Simulation summary

We ran HSE06 ΔSCF on r2SCAN geometries on a Zn atom (with a share of the trapped electrons; neighbours O at 1.94, 2.10 and 2.13 Å; nearest metal Zn at 2.38 Å; 1.65 Å from the defect) at an O vacancy (charge 0; the missing O was bonded to 4 Zn; nearest metals Zn at 1.6 Å, Zn at 1.7 Å, Zn at 1.9 Å, Zn at 2.4 Å and Zn at 3.1 Å) in Ga-Zn-O in the amorphous phase (Ga:Zn at. ratio 1:5) (remark: not checked against measurements; a learned potential made the glass) and found that its Zn 2p XPS binding energy shift vs. the mean over Zn atoms in the defect-free film is -0.41 eV.

When a Zn atom (with a share of the trapped electrons; neighbours O at 1.99, 2.01 and 2.08 Å; nearest metal In at 2.69 Å; 1.78 Å from the defect) at an O vacancy holding one H (charge -1; as H on metal; the missing O was bonded to 1 In and 2 Zn; nearest metals Zn at 1.8 Å, In at 1.9 Å, Zn at 1.9 Å, In at 3.1 Å and Ga at 3.5 Å) in amorphous In-Ga-Zn oxide (In:Ga:Zn = 3:1:2) is calculated with LAK ΔSCF on r2SCAN geometries (remark: not checked against measurements; a learned potential made the glass; it may ionize in a larger cell; metals trap two of the electrons, and in HSE06 such forms are almost never as stable as charge +1; without the cell's charged background, about 0.2 eV higher per unit of positive charge), the Zn 2p XPS binding energy shift vs. the mean over Zn atoms in the defect-free film is 0.15 eV.